Computed values

[DFT-r2SCAN] C54 TiSi2(001) surface: work function Φ = 3.61 eV [experiment: TiSi2 (Fddd): work function 4 eV (approximate mid-value of reported values)]
[strained cells' stresses (r²SCAN)] La6WO12 in R-3, No. 148: AMSET input longitudinal modulus = 204 GPa
[r²SCAN, from the optical spectrum] Mg2IrSn in F-43m, No. 216: conduction-electron plasma energy = 5.73 eV
[DFT-r2SCAN] Sr3Al2N4 in Pnna: incompressibility = 94 GPa